Calculated properties

[DFT (r2SCAN)] CrPt4 (space group C2/m), neutral Cr vacancy, 30-atom cell: density of states within about 0.4 eV of the Fermi energy = 1.152 states/eV per atom, spin polarization near EF = 4.89 %, net spin magnetic moment per cell = 3.503 μ_B, max. atomic spin moment ms = 3.220 μ_B
[DFT (PBEsol)] Si4CSnGe2 (space group Cm): density of states within about 0.4 eV of the Fermi energy = 0.176 states/eV per atom, G_Hill = 41.50 GPa, VRH Young's modulus = 107.0 GPa, largest normal-mode wavenumber at the simulation cell's Brillouin-zone center = 619.6 cm^-1, Hill-averaged Poisson ratio = 0.289, empirically predicted hardness HV = 6.266 GPa
[DFT (LDA)] Cu4Al3 (space group R-3, #148), neutral vacant aluminum site, 28-atom cell: density of states within about 0.4 eV of the Fermi energy = 0.209 states/eV per atom
[r²SCAN+SOC] Zr2Sc16As6P9S3 (space group P-1, #2), middle pair: density of states within about 0.4 eV of the Fermi energy = 0.246 states/eV per atom
[hybrid DFT (HSE06)] NpAl3 (space group Pm-3m, #221), zirconium replacing neptunium, 1 in 8 (remark: not the ground state): density of states within about 0.4 eV of the Fermi energy = 0.560 states/eV per atom, spin polarization near EF = 42.67 %, net spin magnetic moment per cell = 26.65 μ_B, max. atomic spin moment ms = 3.502 μ_B
[optB88-vdW] Sc5Hf3N8 (space group R-3m, #166), arsenic replacing nitrogen (next to 3 Hf and 3 Sc), 1 in 16: density of states within about 0.4 eV of the Fermi energy = 0.219 states/eV per atom
[DFT (r2SCAN)] Nb2V3Al (space group R-3m, #166), molybdenum replacing vanadium, 1 in 12: density of states within about 0.4 eV of the Fermi energy = 0.992 states/eV per atom
[HSE06+D3(BJ)] HfZrTaSe6 (space group P3m1, #156), tellurium replacing selenium (site 2 of 6), 1 in 24: density of states within about 0.4 eV of the Fermi energy = 0.226 states/eV per atom